- MgAlInGeO6 (R3): PBEsol formation enthalpy -2.3 eV/atom
- Sc4PtZnAlGa (R3m): PBEsol formation enthalpy -0.7 eV/atom